Simulation summary

compound, space group, theory, result
BaCu2V2O8, P-1, r2SCAN+U, largest spin moment within a sphere 0.70 μB
cobalt digermanide, C2/m, r2SCAN, nearest neighbours (Co–Ge) 2.36 Å
AgPdY, I4mm, r2SCAN, formation energy -0.6 eV per atom
Al5Sr5Ge, P-6m2, r2SCAN, absorption of a small sphere in water (400 to 700 nm) 17 μm²/μm³; absorption of a small sphere in water (700 to 1350 nm) 4.6 μm²/μm³